Calculated properties

An O atom (bonded to 2 Ga and 2 Zn at 1.87 to 2.17 Å) in amorphous GaZnO_x (Ga/Zn = 2/1) (defect-free, melt-quenched sample 5) was studied in r2SCAN with semicore states (remark: such values missed their lab check; a learned potential made the glass), where its ¹⁷O quadrupolar coupling constant C_Q equals -4.46 MHz.
An O atom (bonded to 3 In; 2.97 Å from the defect) at two interstitial H from a split H2 (charge 0; as one H on metal and a hydroxyl; the metals nearest to either H are In at 1.9 Å, In at 2.0 Å, In at 2.5 Å, In at 2.6 Å and In at 2.7 Å) in amorphous multicomponent oxide with In, Ga and Zn cations in a mole ratio of 10:1:1 was studied in HSE06 on r2SCAN geometries (remark: such values missed their lab check; a learned potential made the glass), where its ¹⁷O quadrupolar coupling constant C_Q equals 5.90 MHz.